## Rb6Be8O11 (P-1)
r2SCAN results
hole mass (along [101]): 4.0 m_e
hole mass (at 23° from [10−1]): 28 m_e

## trigonal RbHgGaF6 (P312)
r2SCAN shifted to the HSE06 gap results
refractive index at 589 nm (across c): 1.47
refractive index at 589 nm (along c): 1.44